Crystal, Symmetry, Case, Theory, Remark, Result
Al2Sc, Fd-3m, "freestanding 0.36-nm-thick (110)-oriented thin film, thickness 3 atomic layers, two Al-terminated surfaces, T = 300 K, I ∥ [001]", PBEsol on rescaled r2SCAN geometries, not checked against measurements, ballistic conductance per width (Fermi level shifted by -0.2 eV) 3.06 G₀/nm; ballistic conductance per width (Fermi level shifted by -0.1 eV) 3.36 G₀/nm; ballistic conductance per width (Fermi level shifted by +0.1 eV) 3.08 G₀/nm; ballistic conductance per width (Fermi level shifted by +0.2 eV) 2.90 G₀/nm
Cu2Al3, P-3m1, "free-standing 0.41 nm thick (11-20) film, 2 atomic layers, 300 K, current along [0001]", PBEsol on rescaled r2SCAN geometries, not checked against measurements, ballistic conductance per width (Fermi level shifted by -0.2 eV) 3.60 G₀/nm; ballistic conductance per width (Fermi level shifted by -0.1 eV) 3.68 G₀/nm; ballistic conductance per width (Fermi level shifted by +0.1 eV) 3.97 G₀/nm; ballistic conductance per width (Fermi level shifted by +0.2 eV) 3.75 G₀/nm
OsSi, Pm-3m, "freestanding 1.1-nm-thick (111)-oriented thin film, thickness 13 atomic layers, two Si-terminated surfaces, T = 300 K, I ∥ [1-21]", r2SCAN meta-GGA, not checked against measurements, ballistic conductance per width (Fermi level shifted by -0.2 eV) 9.18 G₀/nm; ballistic conductance per width (Fermi level shifted by -0.1 eV) 9.01 G₀/nm; ballistic conductance per width (Fermi level shifted by +0.1 eV) 7.56 G₀/nm; ballistic conductance per width (Fermi level shifted by +0.2 eV) 6.86 G₀/nm
CTa, Fm-3m, "freestanding 1.93-nm-thick (111)-oriented thin film, thickness 15 atomic layers, two Ta-terminated surfaces, T = 300 K, I ∥ [10-1]", PBEsol on rescaled r2SCAN geometries, not checked against measurements, ballistic conductance per width 14.6 G₀/nm; ballistic conductance per cross-sectional area 0.589 ×10¹⁵ S/m²; ratio to the bulk's ballistic conductance per area 0.544; ratio to the bulk's conductivity (at the same constant relaxation time) 0.274
Si2Ti, Fddd, "freestanding 0.87-nm-thick (111)-oriented thin film, a < b < c setting, 14 atomic layers, Si-terminated on both faces with the cut 0.28 Å above the next Si layer, ordered N adlayer of 4.4 atoms/nm² on the top face, 300 K, current along [1-10]", r2SCAN meta-GGA, not checked against measurements, ballistic conductance per width 4.71 G₀/nm; ballistic conductance per cross-sectional area 0.421 ×10¹⁵ S/m²; ratio to the bulk's ballistic conductance per area 0.676; ratio to the bulk's conductivity (at the same constant relaxation time) 0.322
HfSi2, Cmcm, "freestanding 0.97-nm-thick (010)-oriented thin film, 6-atomic-layer slab, both surfaces Si-terminated, unrelaxed spacing of 2.10 Å to the subsurface Hf layer, T = 300 K, transport along [001]", r2SCAN meta-GGA, not checked against measurements, ballistic conductance per width 10.1 G₀/nm; ballistic conductance per cross-sectional area 0.802 ×10¹⁵ S/m²; ratio to the bulk's ballistic conductance per area 1.92; ratio to the bulk's conductivity (at the same constant relaxation time) 1.45
MoSi2, I4/mmm, "freestanding 1.19-nm-thick (101)-oriented thin film, 12 atomic planes, both sides ending in Si 0.99 Å above the adjacent Mo plane as cut, ordered O overlayer adsorbed on the upper side at 7.4 atoms nm⁻², current in the [1-1-1] direction at 300 K", r2SCAN meta-GGA, not checked against measurements, ballistic conductance per width (Fermi level shifted by -0.2 eV) 7.03 G₀/nm; ballistic conductance per width (Fermi level shifted by -0.1 eV) 6.16 G₀/nm; ballistic conductance per width (Fermi level shifted by +0.1 eV) 4.18 G₀/nm; ballistic conductance per width (Fermi level shifted by +0.2 eV) 3.87 G₀/nm
Al3Pt2, P-3m1, "freestanding 1.9-nm-thick (10-10)-oriented thin film, thickness 16 atomic layers, two Al-terminated surfaces, T = 300 K, I ∥ [0001]", RPBE on rescaled r2SCAN geometries, not checked against measurements, ballistic conductance per width (Fermi level shifted by -0.2 eV) 7.73 G₀/nm; ballistic conductance per width (Fermi level shifted by -0.1 eV) 6.71 G₀/nm; ballistic conductance per width (Fermi level shifted by +0.1 eV) 5.80 G₀/nm; ballistic conductance per width (Fermi level shifted by +0.2 eV) 5.88 G₀/nm
AlPt, P2_13, "freestanding 0.73-nm-thick (100)-oriented thin film, thickness: 6 atomic layers, both terminations: Al/Pt, cut 0.92 Å above the next Al/Pt layer, top-face adsorbate: H (ordered, 4.2 atoms/nm²), T: 300 K, current: in-plane <100> axis of higher conductance", r2SCAN meta-GGA, not checked against measurements, ballistic conductance per width 3.14 G₀/nm; ballistic conductance per cross-sectional area 0.333 ×10¹⁵ S/m²; ratio to the bulk's ballistic conductance per area 1.65; ratio to the bulk's conductivity (at the same constant relaxation time) 1.49; ratio to the clean film's ballistic conductance (along the same crystal direction) 0.704
Mo, Im-3m, "free-standing 1.18 nm thick (111) film, 13 atomic layers, with 5.8 Cl atoms/nm² adsorbed in an ordered layer on the top face, 300 K, current along [10-1]", r2SCAN meta-GGA, not checked against measurements, ballistic conductance per width 6.33 G₀/nm; ballistic conductance per cross-sectional area 0.414 ×10¹⁵ S/m²; ratio to the bulk's ballistic conductance per area 0.360; ratio to the bulk's conductivity (at the same constant relaxation time) 0.111; ratio to the clean film's ballistic conductance (along the same crystal direction) 0.873
Rh, Fm-3m, "freestanding 1.14-nm-thick (100)-oriented thin film, 6-atomic-layer slab, ordered Cl adsorption on the top side at a coverage of 6.9 × 10¹⁴ atoms/cm², conduction along [001] at 300 K", RPBE on rescaled r2SCAN geometries, not checked against measurements; functionals differ widely on its moments, ballistic conductance per width 21.7 G₀/nm; ballistic conductance per cross-sectional area 1.45 ×10¹⁵ S/m²; ratio to the bulk's ballistic conductance per area 0.625; ratio to the bulk's conductivity (at the same constant relaxation time) 0.380; ratio to the clean film's ballistic conductance (along the same crystal direction) 0.790
Au, Fm-3m, "free-standing 0.71 nm thick (111) film, 3 atomic layers, with 6.8 H atoms/nm² adsorbed in an ordered layer on the top face, 300 K, current along [1-21]", PBEsol on rescaled r2SCAN geometries, not checked against measurements, ballistic conductance per width 6.84 G₀/nm; ballistic conductance per cross-sectional area 0.750 ×10¹⁵ S/m²; ratio to the bulk's ballistic conductance per area 0.849; ratio to the bulk's conductivity (at the same constant relaxation time) 0.609; ratio to the clean film's ballistic conductance (along the same crystal direction) 0.816
Al3Sc, Pm-3m, "free-standing 1.3 nm thick (110) film, 9 atomic layers, both faces Al-terminated, with 4.2 Cl atoms/nm² adsorbed in an ordered layer on the top face, 300 K, current along [001]", r2SCAN meta-GGA, not checked against measurements, ballistic conductance per width 9.10 G₀/nm; ballistic conductance per cross-sectional area 0.542 ×10¹⁵ S/m²; ratio to the bulk's ballistic conductance per area 0.934; ratio to the bulk's conductivity (at the same constant relaxation time) 0.634; ratio to the clean film's ballistic conductance (along the same crystal direction) 0.874
Al3Ti, I4/mmm, "freestanding 1.13-nm-thick (101)-oriented thin film, D0_22, 13-layer slab, both surfaces Al-terminated, cleavage plane 0.87 Å above the next Al plane, T = 300 K, transport along [010]", RPBE on rescaled r2SCAN geometries, not checked against measurements, ballistic conductance per width (Fermi level shifted by -0.2 eV) 7.35 G₀/nm; ballistic conductance per width (Fermi level shifted by -0.1 eV) 7.18 G₀/nm; ballistic conductance per width (Fermi level shifted by +0.1 eV) 5.07 G₀/nm; ballistic conductance per width (Fermi level shifted by +0.2 eV) 4.71 G₀/nm
Al3Os2, I4/mmm, "freestanding 1.32-nm-thick (110)-oriented thin film, conduction along [1-10] at 300 K, 6 atomic planes thick", RPBE on rescaled r2SCAN geometries, not checked against measurements, ballistic conductance per width 9.45 G₀/nm; ballistic conductance per cross-sectional area 0.549 ×10¹⁵ S/m²; ratio to the bulk's ballistic conductance per area 0.985; ratio to the bulk's conductivity (at the same constant relaxation time) 0.568
Pt, Fm-3m, "free-standing 0.68 nm thick (111) film, 3 atomic layers, with 7.5 F atoms/nm² adsorbed in an ordered layer on the top face, 300 K, current along [1-21]", r2SCAN on rescaled PBEsol geometries, not checked against measurements, ballistic conductance per width (Fermi level shifted by -0.2 eV) 13.8 G₀/nm; ballistic conductance per width (Fermi level shifted by -0.1 eV) 14.7 G₀/nm; ballistic conductance per width (Fermi level shifted by +0.1 eV) 11.9 G₀/nm; ballistic conductance per width (Fermi level shifted by +0.2 eV) 10.7 G₀/nm